DFT results

We ran OFR2 on a neutral palladium antisite on the indium site in cubic PdCu4In (F-43m) (24-atom cell, from the pure elements) (remark: doubtful: it includes the strain energy of another functional's geometry) and found that its E_f is 0.40 eV.